Compound & Symmetry & System & Method & Remark & ³¹P isotropic hyperfine interaction a$_{iso}$ [MHz] & Dipolar ³¹P hyperfine coupling T (A∥ = A$_{iso}$ + 2T) [MHz] \\
\hline
cubic GaP & - & Cd$_{Ga}$-H$_{i}$ complex, charge -1, spin 1/2, about C3v symmetry, nucleus: P with 1 H at 1.51 Å, 3 Ga at 2.35 to 2.36 Å and 1 Cd at 2.68 Å, 1.51 Å from the atom with the most spin & r²SCAN on HSE06 geometries & this charge is never the stable one; the isotropic part lacks core polarization & -64.2 & 10.7 \\
zinc blende InP & No. 216 & P$_{In}$-P$_{In}$ complex, charge -1, spin 1/2, about C1 symmetry, nucleus: P with 2 P at 2.23 to 2.24 Å, part of the defect and with the most spin & DD-PBE0 on HSE06 geometries & this charge is never the stable one; the isotropic part lacks core polarization & 498 & 130 \\
4H-CSi & - & P incorporated on the C sublattice neighboring vanadium incorporated on the Si sublattice, 4H polytype, charge +1, spin 1/2, on the quasi-cubic site of C and the quasi-cubic site of Si, about Cs symmetry, nucleus: P with 3 Si at 2.17 Å and 1 V at 2.31 Å, part of the defect, 2.31 Å from the atom with the most spin & r²SCAN on HSE06 geometries & the isotropic part lacks core polarization & -67.8 & -1.71 \\